Calculated properties

A Cl atom (in Cl3Ti; bonded to Ti; accepting an H bond from N; Cl-Ti 2.43 Å) of the adsorbed product of the step N-H* + TiCl4 → N-TiCl3* + HCl on (111)-oriented TiN with one NH on every N site of the next growth layer (coverage 1.08 per nm²) was studied in r2SCAN+rVV10 (remark: an idealized termination; the product may have lower forms), where its r(H···A) as hydrogen-bond acceptor from N–H equals 2.24 Å and its z coordinate relative to the highest non-hydrogen atom of the slab without adsorbate equals 2.7 Å. Within r2SCAN+rVV10, a Cl atom (in Cl3Hf; bonded to Hf; accepting an H bond from O; Cl-Hf 2.40 Å; one of 2 alike) of the adsorbed product of the step O-H* + HfCl4 → O-HfCl3* + HCl on hydroxylated (0001) surface of α-Al$_2$O$_3$ with a bridging OH density of 15.3 nm⁻² (coverage 0.73 per nm²) (remark: the product may have lower forms) is found to have a r(H···A) as hydrogen-bond acceptor from O–H of 2.35 Å and a z coordinate relative to the highest non-hydrogen atom of the slab without adsorbate of 2.8 Å. A Cl atom (no bond to the surface; accepting an H bond from N, accepting 2 H bonds from O) of reacted SiCl4 (split into Cl3Si (on O) and Cl (with no bond to the surface)) on AlN(10$\bar{1}$0) with one OH on each surface Al atom and one H on each surface N atom (coverage 1.08 per nm²) was studied in r2SCAN+rVV10 (remark: the surface is metastable, as it has a lower form; other products may be lower), where its r(H···A) as hydrogen-bond acceptor from N–H equals 2.16 Å, its shortest H···acceptor distance among hydrogen bonds accepted from O equals 1.89 Å and its z coordinate relative to the highest non-hydrogen atom of the slab without adsorbate equals 1.2 Å. A Cl atom (bonded to Zr; accepting an H bond from O; Cl-Zr 2.59 Å; one of 3 alike) of intact adsorbed ZrCl4 on amorphous InGaZnO$_4$ with a surface OH density of 6.9 nm⁻² (coverage 0.86 per nm²) was studied in r2SCAN+rVV10 (remark: one small patch, and a learned potential made the glass; the surface is metastable, as it has a lower form; a bond of the surface opens), where its r(H···A) as hydrogen-bond acceptor from O–H equals 2.50 Å and its z coordinate relative to the highest non-hydrogen atom of the slab without adsorbate equals -1.3 Å.